Co2NiPt2CuAl6 (Pmm2) / DFT (PBEsol) / lattice constant a 3.107 Å / lattice constant b 4.054 Å / lattice constant c 12.13 Å / density 8.607 g/cm³ / mean distance to the nearest neighbour 2.505 Å / shortest distance from Co to its first shell of neighbours 2.445 Å